DFT results

formula	space group	system	functional	result
Ag2Pd5Mg	P2/m, #10	(0 0 1)-oriented surface, slab: large	DFT-r2SCAN	r2SCAN Ead(H2O) -0.36 eV; r2SCAN Ead(NH3) -0.75 eV; r2SCAN adsorption energy difference (H2O minus NH3) 0.39 eV
V2Ti2Rh2N3	P-3m1, #164	(0001)-oriented surface, slab: large	DFT-r2SCAN	r2SCAN Ead(H2O) -0.39 eV; r2SCAN Ead(NH3) -0.70 eV; r2SCAN adsorption energy difference (H2O minus NH3) 0.31 eV
Pt16Co8BP3	Pmm2, #25	(0 1 0)-oriented surface	DFT-r2SCAN	r2SCAN Ead(H2O) -0.40 eV; r2SCAN Ead(NH3) -0.71 eV; r2SCAN adsorption energy difference (H2O minus NH3) 0.31 eV
Ni8GeSi7	P-1, #2	-	DFT-r2SCAN	r2SCAN Ead(H2O) -0.62 eV; r2SCAN Ead(NH3) -1.04 eV; r2SCAN adsorption energy difference (H2O minus NH3) 0.42 eV
GaOsMo5Si	P4mm, #99	(0 0 1)-oriented surface, slab: large	DFT-r2SCAN	r2SCAN Ead(H2O) -0.85 eV; r2SCAN Ead(NH3) -1.40 eV; r2SCAN adsorption energy difference (H2O minus NH3) 0.55 eV
Pd8Ir2Co5	I4/m, #87	(0 0 1)-oriented surface, slab: large	DFT-r2SCAN	r2SCAN Ead(H2O) -0.41 eV
Sn2AgRh3	C2/m, #12	slab: large	DFT-r2SCAN	r2SCAN Ead(H2O) -0.42 eV; r2SCAN Ead(NH3) -0.66 eV; r2SCAN adsorption energy difference (H2O minus NH3) 0.23 eV
KSc3O5	Pnma	(100) surface	DFT-r2SCAN	r2SCAN Ead(H2O) -0.96 eV
Co2LaB2	I4/mmm, #139	(0 0 1)-oriented surface, slab: large	DFT-r2SCAN	r2SCAN Ead(H2O) -0.89 eV; r2SCAN Ead(NH3) -0.71 eV; r2SCAN adsorption energy difference (H2O minus NH3) -0.18 eV
PtIr	P4/nmm, #129	(1 0 4)-oriented surface, slab: large	DFT-r2SCAN	r2SCAN Ead(H2O) -0.57 eV; r2SCAN Ead(NH3) -1.34 eV; r2SCAN adsorption energy difference (H2O minus NH3) 0.78 eV
Rh15OsGe8	Pm, #6	(2 1 0)-oriented surface, slab: large	DFT-r2SCAN	r2SCAN Ead(H2O) -0.74 eV; r2SCAN Ead(NH3) -1.31 eV; r2SCAN adsorption energy difference (H2O minus NH3) 0.58 eV
Ni9Si2As	P4/mmm, #123	(1 1 3)-oriented surface	DFT-r2SCAN	r2SCAN Ead(H2O) -0.45 eV; r2SCAN Ead(NH3) -0.97 eV; r2SCAN adsorption energy difference (H2O minus NH3) 0.51 eV